Calculated properties

According to r2SCAN, RuCuAl4 [C2/m] (+1.5% uniaxial strain along [100]) has a lattice constant a of 9.019 Å, a b-axis lattice constant of 3.153 Å, a cell length c of 6.251 Å, a density ρ of 5.436 g/cm3, a mean NN distance of 2.576 Å and a min. Cu–1NN distance of 2.563 Å.

According to v2-sregTM, Sr2FeTaO6 [P4/mmm] (+3% biaxial strain in the (001) plane, other dimensions held) has a magnetic moment of 0.5 μB/atom.